Formula, Functional, Remark, Total thermal conductivity (100 K) [W/(m K)], Total thermal conductivity (150 K) [W/(m K)], Total thermal conductivity (200 K) [W/(m K)], Total thermal conductivity (250 K) [W/(m K)], Total thermal conductivity (400 K) [W/(m K)], Total thermal conductivity (500 K) [W/(m K)]
melt-quenched amorphous W₅₇Ti₃₅Zn₈, DFT (r2SCAN), a learned potential made the glass; some cells are partly ordered; this method failed its lab check, 1.97, 2.81, 3.60, 4.39, 6.73, 8.32
melt-quenched amorphous Ni₅₄Ti₂₇Mo₁₉, DFT (r2SCAN), a learned potential made the glass; this method failed its lab check, 2.14, 3.04, 3.87, 4.67, 7.07, 8.67
glassy Cu₆₈N₃₂, DFT (r2SCAN), a learned potential made the glass; this method failed its lab check, 0.959, 1.32, 1.64, 1.95, 2.84, 3.42
melt-quenched amorphous W₇₀Si₂₀P₁₀, DFT (r2SCAN), a learned potential made the glass; this method failed its lab check, 1.78, 2.54, 3.27, 3.99, 6.15, 7.61
amorphous W70Si19Ti11, DFT (r2SCAN), a learned potential made the glass; some cells are partly ordered; this method failed its lab check, 1.79, 2.53, 3.25, 3.97, 6.13, 7.60
glassy W₅₀Si₁₁N₃₉, DFT (r2SCAN), a learned potential made the glass; this method failed its lab check, 1.09, 1.53, 1.94, 2.36, 3.62, 4.49
melt-quenched amorphous Zr₂₉Y₂₇Cu₂₂Ti₂₂, DFT (r2SCAN), a learned potential made the glass; this method failed its lab check, 1.63, 2.29, 2.92, 3.55, 5.45, 6.75
melt-quenched amorphous Zr₇₉Si₈B₁₃, DFT (r2SCAN), a learned potential made the glass; this method failed its lab check, 1.81, 2.55, 3.27, 3.98, 6.13, 7.59